Computed values

With r2SCAN, we obtain for substitutional selenium on the sulfur site (SeS) in Rh3Bi2S2 (I2_13) (1 out of 8) a lattice parameter along the a axis of 8.287 Å, an average distance from the dopant site to its 3 nearest neighbors of 2.436 Å and a relative change in mean atomic volume of 0.903 %.
Calculations on Pd3Te (I-4) with r2SCAN yield a lattice parameter along the a axis of 10.34 Å, a c lattice constant of 5.208 Å, a density ρ of 10.66 g/cm^3, a ⟨dNN⟩ of 2.660 Å and a minimum interatomic distance of 2.634 Å.